Relaxed structures from a DFT study of Nb on Ni's site at the 1/2⟨110⟩ edge dislocation in Ni (Fm-3m)

They can include metastable forms and reference structures, such as a clean host or a free molecule. Learned potentials proposed many of the starting structures, and made any amorphous part.

The defect in the dipole's cell (NbNi743, net moment 474.2 μB), relaxed in RPBE with the first 504 atoms held:
744
Lattice="39.1815 0 0 0.065 24.6281 2.177 0 0 8.7077" pbc="T T T"
Ni 5.108 1.244 0.644
Ni 7.734 1.296 0.631
Ni 10.379 1.299 0.629
Ni 13.014 1.258 0.639
Ni 28.683 6.847 0.636
Ni 23.668 6.92 0.636
Ni 26.174 6.865 0.636
Ni 31.193 6.863 0.636
Ni 33.701 6.915 0.635
Ni 21.172 7.009 0.636
Ni 36.202 7.001 0.634
Ni 18.698 7.128 0.649
Ni 38.684 7.111 0.64
Ni 31.269 0.728 0.726
Ni 33.866 0.796 0.716
Ni 36.464 0.9 0.699
Ni 18.248 1.038 0.679
Ni 39.068 1.021 0.682
Ni 2.495 1.144 0.663
Ni 15.633 1.165 0.658
Ni 1.95 7.242 0.672
Ni 16.267 7.271 0.694
Ni 4.35 7.377 0.751
Ni 13.881 7.39 0.792
Ni 6.726 7.414 0.866
Ni 9.112 7.386 0.933
Ni 11.504 7.396 0.901
Ni 17.029 3.124 1.344
Ni 3.725 3.226 1.322
Ni 14.4 3.247 1.309
Ni 6.372 3.305 1.284
Ni 9.052 3.316 1.261
Ni 11.738 3.307 1.273
Ni 24.807 2.797 1.403
Ni 27.382 2.752 1.409
Ni 29.956 2.751 1.409
Ni 32.53 2.794 1.404
Ni 22.227 2.881 1.39
Ni 35.106 2.874 1.392
Ni 19.637 2.994 1.37
Ni 37.691 2.981 1.375
Ni 1.107 3.103 1.352
Ni 29.931 8.911 1.356
Ni 32.411 8.943 1.363
Ni 34.887 9.013 1.372
Ni 37.35 9.117 1.386
Ni 0.614 9.246 1.412
Ni 17.6 9.268 1.424
Ni 34.765 15.207 1.408
Ni 3.046 9.382 1.454
Ni 15.171 9.404 1.471
Ni 5.475 9.473 1.51
Ni 12.743 9.474 1.529
Ni 37.196 15.342 1.452
Ni 0.458 15.472 1.48
Ni 2.919 15.581 1.495
Ni 5.393 15.655 1.505
Ni 7.874 15.692 1.512
Ni 10.355 15.694 1.513
Ni 12.835 15.663 1.506
Ni 7.901 9.487 1.557
Ni 10.321 9.48 1.565
Ni 7.706 5.32 1.839
Ni 10.4 5.315 1.826
Ni 4.979 5.29 1.928
Ni 13.115 5.297 1.888
Ni 18.449 5.08 2.047
Ni 2.304 5.186 2.016
Ni 15.824 5.208 1.991
Ni 26.131 4.813 2.101
Ni 28.675 4.793 2.104
Ni 31.219 4.811 2.102
Ni 23.583 4.872 2.093
Ni 33.765 4.868 2.095
Ni 21.026 4.964 2.076
Ni 36.318 4.956 2.081
Ni 38.884 5.065 2.058
Ni 33.618 11.035 2.101
Ni 36.073 11.129 2.122
Ni 38.519 11.255 2.146
Ni 6.521 23.87 2.143
Ni 9.123 23.899 2.14
Ni 11.729 23.88 2.143
Ni 1.777 11.389 2.175
Ni 4.22 11.498 2.208
Ni 13.998 11.509 2.219
Ni 6.668 11.551 2.242
Ni 35.863 17.345 2.189
Ni 38.304 17.478 2.225
Ni 1.602 17.592 2.234
Ni 4.101 17.68 2.233
Ni 6.608 17.737 2.232
Ni 11.627 17.743 2.233
Ni 9.118 17.758 2.233
Ni 32.679 23.351 2.227
Ni 35.293 23.446 2.207
Ni 37.903 23.568 2.189
Ni 1.325 23.69 2.171
Ni 3.924 23.797 2.155
Ni 14.329 23.814 2.152
Ni 9.111 11.559 2.261
Ni 11.552 11.55 2.251
Ni 1.19 1.083 2.85
Ni 16.941 1.103 2.846
Ni 3.801 1.199 2.83
Ni 14.324 1.217 2.825
Ni 6.419 1.277 2.813
Ni 9.055 1.302 2.806
Ni 11.7 1.285 2.81
Ni 29.938 6.85 2.813
Ni 24.92 6.888 2.813
Ni 27.428 6.852 2.813
Ni 32.447 6.885 2.813
Ni 22.418 6.961 2.812
Ni 34.953 6.954 2.812
Ni 19.931 7.065 2.817
Ni 37.446 7.053 2.812
Ni 0.732 7.174 2.829
Ni 17.476 7.196 2.843
Ni 34.812 13.142 2.85
Ni 29.968 0.711 2.905
Ni 32.568 0.757 2.899
Ni 35.164 0.845 2.885
Ni 37.765 0.959 2.868
Ni 3.156 7.313 2.882
Ni 15.07 7.342 2.914
Ni 37.253 13.266 2.881
Ni 0.512 13.399 2.909
Ni 2.961 13.516 2.931
Ni 5.305 19.762 2.947
Ni 7.85 19.805 2.942
Ni 10.393 19.809 2.942
Ni 12.938 19.773 2.947
Ni 5.539 7.412 2.986
Ni 12.693 7.405 3.028
Ni 5.42 13.593 2.951
Ni 7.882 13.627 2.967
Ni 10.342 13.628 2.97
Ni 12.802 13.6 2.956
Ni 36.792 19.465 3.01
Ni 0.195 19.583 2.977
Ni 2.755 19.685 2.958
Ni 7.917 7.398 3.088
Ni 10.31 7.385 3.107
Ni 34.149 19.347 3.078
Ni 7.709 3.316 3.446
Ni 10.396 3.313 3.439
Ni 38.988 3.041 3.541
Ni 18.335 3.058 3.535
Ni 2.413 3.166 3.515
Ni 15.718 3.189 3.505
Ni 5.044 3.275 3.48
Ni 13.074 3.287 3.467
Ni 31.171 8.923 3.536
Ni 33.65 8.973 3.544
Ni 28.669 2.746 3.586
Ni 23.518 2.835 3.574
Ni 26.095 2.769 3.584
Ni 31.243 2.767 3.585
Ni 33.817 2.83 3.576
Ni 20.934 2.935 3.558
Ni 36.397 2.925 3.561
Ni 36.121 9.061 3.555
Ni 38.576 9.179 3.574
Ni 1.832 9.315 3.608
Ni 16.385 9.34 3.623
Ni 35.98 15.273 3.609
Ni 38.416 15.409 3.645
Ni 3.975 21.765 3.647
Ni 6.55 21.832 3.638
Ni 11.697 21.841 3.638
Ni 14.274 21.78 3.647
Ni 9.123 21.859 3.636
Ni 4.26 9.437 3.658
Ni 13.957 9.45 3.677
Ni 6.689 9.487 3.714
Ni 9.111 9.482 3.743
Ni 11.531 9.481 3.729
Ni 1.686 15.53 3.666
Ni 4.155 15.623 3.677
Ni 6.633 15.678 3.686
Ni 9.115 15.697 3.69
Ni 11.595 15.683 3.687
Ni 35.373 21.423 3.711
Ni 37.983 21.548 3.684
Ni 1.394 21.666 3.663
Ni 9.055 5.318 4.001
Ni 11.751 5.312 4.023
Ni 6.346 5.315 4.052
Ni 14.48 5.262 4.12
Ni 19.742 5.019 4.241
Ni 37.598 5.008 4.248
Ni 0.997 5.125 4.218
Ni 17.145 5.144 4.201
Ni 3.63 5.245 4.156
Ni 24.858 4.838 4.275
Ni 27.404 4.798 4.28
Ni 29.947 4.797 4.28
Ni 32.491 4.835 4.277
Ni 22.306 4.915 4.263
Ni 35.04 4.909 4.266
Ni 32.387 11.005 4.269
Ni 34.847 11.077 4.288
Ni 37.297 11.19 4.31
Ni 0.557 11.322 4.337
Ni 34.66 17.274 4.329
Ni 2.625 23.747 4.339
Ni 5.222 23.839 4.325
Ni 15.63 23.765 4.337
Ni 7.821 23.89 4.318
Ni 10.426 23.895 4.318
Ni 13.029 23.852 4.323
Ni 2.998 11.449 4.368
Ni 5.444 11.532 4.402
Ni 12.774 11.536 4.413
Ni 15.22 11.467 4.377
Ni 7.89 11.559 4.431
Ni 10.331 11.557 4.436
Ni 37.078 17.414 4.389
Ni 0.359 17.538 4.409
Ni 2.849 17.64 4.411
Ni 5.354 17.713 4.409
Ni 12.881 17.723 4.41
Ni 7.863 17.752 4.409
Ni 10.373 17.755 4.41
Ni 33.986 23.393 4.394
Ni 36.598 23.506 4.375
Ni 39.206 23.63 4.357
Ni 18.248 1.038 5.032
Ni 39.068 1.021 5.036
Ni 2.495 1.144 5.017
Ni 5.109 1.244 4.998
Ni 15.633 1.165 5.012
Ni 7.734 1.296 4.985
Ni 10.379 1.299 4.983
Ni 13.014 1.258 4.993
Ni 28.683 6.847 4.99
Ni 23.668 6.92 4.989
Ni 26.174 6.865 4.99
Ni 31.193 6.863 4.99
Ni 33.701 6.915 4.989
Ni 21.172 7.009 4.99
Ni 36.202 7.001 4.988
Ni 18.698 7.128 5.003
Ni 38.684 7.111 4.994
Ni 1.95 7.242 5.026
Ni 16.267 7.271 5.048
Ni 33.589 13.097 5.01
Ni 36.033 13.2 5.043
Ni 31.269 0.728 5.08
Ni 33.866 0.796 5.069
Ni 36.464 0.9 5.053
Ni 4.35 7.376 5.105
Ni 13.881 7.39 5.146
Ni 38.473 13.333 5.073
Ni 1.735 13.461 5.097
Ni 4.189 13.56 5.118
Ni 6.651 13.615 5.137
Ni 9.112 13.63 5.148
Ni 11.572 13.618 5.142
Ni 14.032 13.571 5.123
Ni 1.477 19.636 5.143
Ni 4.031 19.727 5.128
Ni 6.578 19.788 5.12
Ni 9.122 19.812 5.119
Ni 11.665 19.796 5.121
Ni 6.726 7.414 5.22
Ni 35.48 19.403 5.214
Ni 38.089 19.525 5.168
Ni 9.112 7.386 5.287
Ni 11.504 7.395 5.255
Ni 6.372 3.305 5.638
Ni 9.051 3.316 5.615
Ni 11.738 3.307 5.626
Ni 22.227 2.881 5.744
Ni 35.106 2.874 5.746
Ni 19.637 2.994 5.724
Ni 37.691 2.981 5.728
Ni 1.107 3.103 5.706
Ni 17.029 3.124 5.698
Ni 3.725 3.226 5.675
Ni 14.4 3.247 5.663
Ni 29.931 8.911 5.71
Ni 32.411 8.943 5.716
Ni 34.887 9.013 5.726
Ni 37.35 9.117 5.739
Ni 24.807 2.797 5.757
Ni 27.382 2.752 5.762
Ni 29.956 2.751 5.763
Ni 32.53 2.794 5.758
Ni 0.614 9.246 5.765
Ni 17.6 9.268 5.778
Ni 3.046 9.382 5.808
Ni 15.171 9.404 5.825
Ni 34.765 15.207 5.761
Ni 37.196 15.342 5.806
Ni 0.458 15.472 5.834
Ni 2.919 15.581 5.849
Ni 0.1 21.609 5.85
Ni 2.686 21.719 5.832
Ni 5.263 21.803 5.819
Ni 12.985 21.815 5.818
Ni 7.837 21.851 5.813
Ni 10.41 21.855 5.814
Ni 5.475 9.473 5.864
Ni 7.901 9.487 5.911
Ni 10.321 9.48 5.919
Ni 12.743 9.474 5.883
Ni 5.393 15.655 5.858
Ni 7.874 15.692 5.866
Ni 10.355 15.694 5.867
Ni 12.835 15.663 5.86
Ni 34.06 21.365 5.905
Ni 36.681 21.485 5.874
Ni 7.706 5.32 6.193
Ni 10.4 5.315 6.18
Ni 13.115 5.297 6.241
Ni 15.824 5.208 6.345
Ni 4.98 5.29 6.282
Ni 23.583 4.872 6.447
Ni 33.765 4.868 6.449
Ni 21.026 4.964 6.43
Ni 36.318 4.956 6.435
Ni 18.449 5.08 6.401
Ni 38.884 5.065 6.412
Ni 2.304 5.186 6.37
Ni 26.131 4.813 6.455
Ni 28.675 4.793 6.458
Ni 31.219 4.811 6.456
Ni 33.618 11.035 6.455
Ni 36.073 11.129 6.476
Ni 38.519 11.255 6.5
Ni 1.777 11.389 6.529
Ni 35.863 17.345 6.543
Ni 37.903 23.568 6.542
Ni 1.325 23.69 6.525
Ni 3.924 23.797 6.508
Ni 14.329 23.814 6.506
Ni 6.521 23.87 6.497
Ni 9.123 23.899 6.494
Ni 11.729 23.88 6.496
Ni 4.22 11.498 6.562
Ni 13.998 11.509 6.572
Ni 6.668 11.551 6.596
Ni 9.111 11.559 6.614
Ni 11.552 11.55 6.605
Ni 38.304 17.478 6.579
Ni 1.602 17.592 6.588
Ni 4.101 17.68 6.587
Ni 6.608 17.737 6.586
Ni 11.627 17.743 6.587
Ni 9.118 17.758 6.587
Ni 32.679 23.351 6.581
Ni 35.293 23.446 6.561
Ni 35.164 0.845 7.239
Ni 37.765 0.959 7.222
Ni 1.19 1.083 7.204
Ni 16.941 1.103 7.2
Ni 3.801 1.199 7.184
Ni 14.324 1.217 7.179
Ni 6.419 1.277 7.167
Ni 9.056 1.302 7.16
Ni 11.699 1.285 7.164
Ni 29.938 6.85 7.167
Ni 24.92 6.888 7.167
Ni 27.428 6.852 7.167
Ni 32.447 6.885 7.167
Ni 22.418 6.961 7.166
Ni 34.953 6.954 7.166
Ni 19.931 7.065 7.171
Ni 37.446 7.053 7.167
Ni 0.732 7.174 7.183
Ni 17.476 7.196 7.197
Ni 3.156 7.313 7.236
Ni 34.812 13.142 7.204
Ni 37.253 13.266 7.235
Ni 29.968 0.711 7.259
Ni 32.568 0.757 7.253
Ni 15.07 7.342 7.268
Ni 5.539 7.412 7.34
Ni 0.512 13.399 7.263
Ni 2.961 13.516 7.285
Ni 5.42 13.593 7.305
Ni 7.882 13.627 7.321
Ni 10.342 13.628 7.324
Ni 12.802 13.6 7.31
Ni 0.195 19.583 7.331
Ni 2.755 19.685 7.312
Ni 5.305 19.762 7.3
Ni 7.85 19.805 7.296
Ni 10.393 19.809 7.296
Ni 12.938 19.773 7.301
Ni 7.917 7.398 7.442
Ni 12.694 7.405 7.382
Ni 34.149 19.347 7.432
Ni 36.792 19.465 7.364
Ni 10.31 7.385 7.461
Ni 5.044 3.275 7.834
Ni 7.709 3.316 7.8
Ni 10.396 3.314 7.793
Ni 13.074 3.287 7.821
Ni 28.669 2.746 7.94
Ni 23.518 2.835 7.928
Ni 26.095 2.769 7.938
Ni 31.243 2.767 7.939
Ni 33.817 2.83 7.93
Ni 20.934 2.935 7.912
Ni 36.397 2.925 7.915
Ni 38.988 3.041 7.895
Ni 18.335 3.058 7.889
Ni 2.413 3.167 7.869
Ni 15.718 3.19 7.859
Ni 31.171 8.923 7.89
Ni 33.65 8.973 7.898
Ni 36.121 9.061 7.909
Ni 38.576 9.179 7.928
Ni 1.832 9.315 7.962
Ni 16.385 9.34 7.977
Ni 4.26 9.437 8.012
Ni 13.957 9.45 8.031
Ni 35.98 15.273 7.963
Ni 38.416 15.409 7.999
Ni 1.686 15.53 8.02
Ni 4.155 15.623 8.031
Ni 6.633 15.678 8.04
Ni 9.115 15.697 8.045
Ni 11.595 15.683 8.042
Ni 37.984 21.548 8.038
Ni 1.394 21.666 8.017
Ni 3.975 21.765 8.001
Ni 6.55 21.832 7.992
Ni 11.697 21.841 7.992
Ni 14.274 21.78 8.001
Ni 9.123 21.859 7.99
Ni 6.689 9.487 8.068
Ni 9.111 9.482 8.098
Ni 11.531 9.481 8.083
Ni 35.373 21.423 8.065
Ni 6.346 5.315 8.406
Ni 9.054 5.318 8.355
Ni 11.751 5.312 8.377
Ni 3.63 5.245 8.51
Ni 14.48 5.262 8.474
Ni 24.858 4.838 8.629
Ni 27.404 4.798 8.634
Ni 29.947 4.797 8.635
Ni 32.491 4.835 8.631
Ni 22.306 4.915 8.617
Ni 35.04 4.909 8.62
Ni 19.742 5.019 8.595
Ni 37.598 5.008 8.602
Ni 0.997 5.125 8.572
Ni 17.145 5.144 8.556
Ni 32.387 11.005 8.623
Ni 34.847 11.077 8.642
Ni 37.297 11.19 8.664
Ni 0.557 11.322 8.691
Ni 2.998 11.449 8.722
Ni 15.22 11.467 8.731
Ni 34.66 17.274 8.683
Ni 37.078 17.414 8.743
Ni 33.986 23.393 8.749
Ni 36.598 23.506 8.729
Ni 39.206 23.63 8.711
Ni 2.625 23.747 8.694
Ni 5.222 23.839 8.679
Ni 15.63 23.765 8.691
Ni 7.821 23.89 8.672
Ni 10.426 23.895 8.672
Ni 13.029 23.852 8.677
Ni 5.444 11.532 8.757
Ni 12.774 11.536 8.767
Ni 7.89 11.559 8.785
Ni 10.331 11.557 8.79
Ni 0.359 17.538 8.763
Ni 2.85 17.64 8.765
Ni 5.354 17.713 8.763
Ni 12.881 17.723 8.764
Ni 7.863 17.752 8.763
Ni 10.373 17.755 8.764
Ni 33.589 13.097 9.364
Ni 36.033 13.2 9.397
Ni 38.473 13.333 9.427
Ni 1.735 13.461 9.452
Ni 4.189 13.56 9.472
Ni 6.651 13.615 9.491
Ni 9.112 13.63 9.502
Ni 11.572 13.618 9.496
Ni 14.032 13.571 9.477
Ni 38.089 19.525 9.522
Ni 1.477 19.636 9.497
Ni 4.031 19.727 9.482
Ni 6.578 19.788 9.475
Ni 9.121 19.812 9.473
Ni 11.665 19.796 9.475
Ni 35.48 19.403 9.569
Ni 36.681 21.485 10.228
Ni 0.1 21.609 10.204
Ni 2.686 21.719 10.186
Ni 5.263 21.803 10.173
Ni 12.985 21.815 10.173
Ni 7.837 21.851 10.168
Ni 10.41 21.855 10.168
Ni 34.06 21.365 10.259
Ni 26.064 0.737 0.725
Ni 28.67 0.711 0.729
Ni 23.459 0.807 0.714
Ni 20.855 0.914 0.698
Ni 25.076 15.117 1.341
Ni 32.34 15.124 1.349
Ni 24.971 8.945 1.365
Ni 27.45 8.91 1.357
Ni 22.498 9.018 1.376
Ni 20.039 9.126 1.394
Ni 22.62 15.19 1.399
Ni 20.193 15.335 1.445
Ni 17.756 15.483 1.475
Ni 15.302 15.593 1.493
Ni 28.743 17.22 1.933
Ni 26.366 17.186 1.972
Ni 31.109 17.194 1.987
Ni 23.775 11.038 2.105
Ni 26.235 10.985 2.086
Ni 28.695 10.973 2.075
Ni 31.156 10.986 2.083
Ni 21.321 11.132 2.128
Ni 33.473 17.215 2.101
Nb 23.926 17.314 2.09
Ni 18.879 11.27 2.152
Ni 16.44 11.409 2.183
Ni 21.474 17.329 2.183
Ni 19.058 17.489 2.222
Ni 16.611 17.607 2.233
Ni 14.129 17.693 2.233
Ni 27.418 23.322 2.241
Ni 30.055 23.309 2.24
Ni 24.778 23.37 2.228
Ni 22.151 23.465 2.208
Ni 19.54 23.581 2.189
Ni 16.931 23.709 2.17
Ni 27.478 13.046 2.789
Ni 29.92 13.044 2.788
Ni 25.033 13.067 2.817
Ni 32.365 13.066 2.815
Ni 27.366 0.717 2.905
Ni 24.761 0.765 2.897
Ni 22.159 0.856 2.885
Ni 19.551 0.976 2.867
Ni 22.587 13.143 2.853
Ni 20.148 13.275 2.882
Ni 17.707 13.415 2.909
Ni 15.259 13.53 2.934
Ni 20.641 19.48 3.027
Ni 18.047 19.601 2.987
Ni 15.485 19.703 2.962
Ni 26.011 19.293 3.182
Ni 28.724 19.288 3.219
Ni 31.428 19.288 3.182
Ni 23.302 19.449 3.16
Ni 26.21 8.924 3.538
Ni 28.69 8.907 3.532
Ni 23.733 8.977 3.547
Ni 26.279 15.123 3.497
Ni 28.703 15.122 3.476
Ni 31.124 15.116 3.5
Ni 21.266 9.069 3.561
Ni 18.817 9.196 3.583
Ni 23.849 15.148 3.57
Ni 33.552 15.155 3.557
Ni 21.424 15.281 3.607
Ni 18.986 15.421 3.64
Ni 16.535 15.545 3.663
Ni 14.07 15.633 3.678
Ni 32.74 21.32 3.747
Ni 22.033 21.473 3.726
Ni 19.447 21.564 3.69
Ni 16.855 21.684 3.666
Ni 27.394 21.298 3.783
Ni 30.072 21.289 3.78
Ni 24.737 21.357 3.758
Ni 27.525 17.216 4.125
Ni 29.912 17.211 4.126
Ni 32.286 17.189 4.22
Ni 25.005 11.007 4.272
Ni 27.465 10.978 4.255
Ni 29.925 10.976 4.254
Ni 22.547 11.08 4.294
Ni 20.099 11.202 4.316
Ni 17.66 11.341 4.343
Ni 25.147 17.178 4.258
Ni 22.721 17.301 4.348
Ni 20.308 17.425 4.383
Ni 17.857 17.553 4.408
Ni 15.376 17.655 4.412
Ni 26.098 23.339 4.411
Ni 28.735 23.306 4.419
Ni 31.369 23.322 4.412
Ni 23.463 23.408 4.394
Ni 20.834 23.53 4.383
Ni 18.231 23.648 4.358
Ni 28.698 13.046 4.961
Ni 23.81 13.084 5.025
Ni 26.255 13.056 4.978
Ni 31.141 13.051 4.976
Ni 21.368 13.209 5.044
Ni 26.062 0.735 5.078
Ni 28.668 0.708 5.082
Ni 23.459 0.805 5.067
Ni 20.857 0.91 5.052
Ni 18.927 13.345 5.072
Ni 16.484 13.477 5.098
Ni 14.21 19.743 5.13
Ni 16.765 19.654 5.149
Ni 21.943 19.426 5.248
Ni 19.337 19.541 5.182
Ni 24.672 19.318 5.328
Ni 32.793 19.306 5.309
Ni 27.379 19.291 5.384
Ni 30.071 19.286 5.387
Ni 24.971 8.945 5.719
Ni 27.45 8.912 5.71
Ni 22.498 9.017 5.73
Ni 20.04 9.13 5.747
Ni 25.067 15.126 5.716
Ni 27.492 15.124 5.659
Ni 29.913 15.118 5.66
Ni 32.337 15.126 5.704
Ni 22.635 15.215 5.765
Ni 20.202 15.348 5.8
Ni 17.761 15.485 5.83
Ni 15.304 15.594 5.848
Ni 15.563 21.736 5.833
Ni 26.054 21.312 5.943
Ni 31.41 21.295 5.943
Ni 23.385 21.372 5.902
Ni 20.749 21.502 5.889
Ni 18.15 21.626 5.856
Ni 28.73 21.29 5.962
Ni 26.338 17.208 6.348
Ni 28.716 17.221 6.287
Ni 31.099 17.194 6.34
Ni 26.235 10.989 6.439
Ni 28.696 10.974 6.428
Ni 31.156 10.986 6.436
Ni 23.931 17.225 6.441
Ni 23.775 11.035 6.463
Ni 21.322 11.137 6.48
Ni 18.877 11.268 6.504
Ni 16.439 11.408 6.536
Ni 33.471 17.216 6.455
Ni 21.507 17.348 6.525
Ni 19.534 23.584 6.548
Ni 16.929 23.709 6.525
Ni 19.089 17.49 6.576
Ni 16.622 17.607 6.587
Ni 14.13 17.693 6.587
Ni 27.411 23.315 6.593
Ni 30.053 23.307 6.593
Ni 24.774 23.366 6.573
Ni 22.155 23.454 6.562
Ni 27.479 13.049 7.142
Ni 29.921 13.045 7.141
Ni 22.158 0.855 7.237
Ni 19.553 0.972 7.219
Ni 22.587 13.147 7.209
Ni 25.034 13.07 7.177
Ni 32.366 13.066 7.168
Ni 20.143 13.269 7.233
Ni 27.365 0.717 7.258
Ni 24.76 0.766 7.251
Ni 17.705 13.412 7.262
Ni 15.258 13.529 7.287
Ni 18.05 19.599 7.341
Ni 15.487 19.702 7.315
Ni 20.648 19.473 7.39
Ni 26.041 19.313 7.53
Ni 31.428 19.287 7.535
Ni 23.318 19.357 7.458
Ni 28.726 19.29 7.573
Ni 28.706 15.122 7.831
Ni 26.209 8.923 7.89
Ni 28.69 8.907 7.886
Ni 23.733 8.976 7.901
Ni 21.267 9.067 7.913
Ni 18.817 9.194 7.937
Ni 26.285 15.124 7.857
Ni 31.126 15.116 7.854
Ni 23.853 15.165 7.914
Ni 33.553 15.155 7.91
Ni 21.41 15.261 7.956
Ni 18.979 15.416 7.993
Ni 16.533 15.544 8.016
Ni 14.069 15.633 8.031
Ni 19.452 21.56 8.047
Ni 16.856 21.683 8.02
Ni 27.39 21.302 8.137
Ni 30.073 21.29 8.133
Ni 32.74 21.32 8.101
Ni 22.076 21.427 8.073
Ni 24.713 21.362 8.083
Ni 25.136 17.228 8.532
Ni 27.522 17.215 8.479
Ni 29.912 17.212 8.477
Ni 25.005 11.004 8.626
Ni 27.468 10.972 8.607
Ni 29.927 10.974 8.607
Ni 22.547 11.078 8.647
Ni 32.286 17.188 8.571
Ni 22.706 17.253 8.624
Ni 20.095 11.191 8.667
Ni 17.657 11.339 8.696
Ni 20.303 17.413 8.734
Ni 23.463 23.409 8.749
Ni 20.847 23.515 8.729
Ni 18.233 23.646 8.712
Ni 17.856 17.551 8.759
Ni 15.376 17.654 8.763
Ni 26.092 23.337 8.764
Ni 28.733 23.307 8.771
Ni 31.369 23.322 8.765
Ni 26.266 13.034 9.327
Ni 28.704 13.039 9.314
Ni 31.143 13.049 9.329
Ni 23.809 13.098 9.366
Ni 21.355 13.178 9.392
Ni 18.923 13.34 9.425
Ni 16.483 13.476 9.452
Ni 19.346 19.534 9.537
Ni 14.212 19.742 9.484
Ni 16.767 19.653 9.503
Ni 21.987 19.402 9.598
Ni 24.727 19.396 9.65
Ni 27.391 19.297 9.746
Ni 30.074 19.286 9.74
Ni 32.794 19.305 9.662
Ni 27.504 15.108 10.011
Ni 29.918 15.115 10.013
Ni 20.763 21.492 10.232
Ni 18.153 21.623 10.208
Ni 15.564 21.736 10.186
Ni 26.071 21.334 10.311
Ni 28.735 21.295 10.317
Ni 31.411 21.296 10.297
Ni 23.39 21.397 10.268
